Computed values

HfZrPt2GaBi [I-4, tetragonal] by HSE => volume per atom 21 Å3/atom
MnRh6Al5 [Cmmm, orthorhombic] by MACE-MPA-0 (machine-learned potential) => volume per atom 14 Å3/atom
Ti2WAl [Fm-3m, cubic], neutral aluminum antisite on the tungsten site, 32-atom cell, μi = μi(pure element) by rev-vdW-DF2 (remark: doubtful: it includes the strain energy of another functional's geometry) => energy of formation -1.1 eV
Co6PdNi [P3m1, trigonal], copper dopant on a cobalt site (site 5 of 6), dopant: Cu, 16.7% by HSE12s => density of states N(E) averaged over approximately EF ± 0.4 eV 0.286 states/eV per atom, near-EF spin polarization -23.90 %, net spin magnetization integrated over the cell 11.43 Bohr magnetons, maximum atom-resolved spin moment 2.303 Bohr magnetons